Computed values

Formula, Space group, System, Functional, Result
SnSiO4, Cmmm, +6.75% shear strain between [001] and [010], r²SCAN+D3(BJ), average electron effective mass 0.30 m_e
O2 Ti1, #154, uniaxial strain ε = +1.6% along [1-100], DFT (PBEsol), elastic strain energy 0.702 meV/atom; uniaxial stress σ (positive in tension) 0.801 GPa